- Hg3Mg2Se4Te (space group Imm2, orthorhombic): r2SCAN E_f -0.67 eV per atom
- TlY2CsS4 (space group P-6m2, hexagonal): PET-MAD-S 1.6 (machine-learned potential) E_f -1.98 eV per atom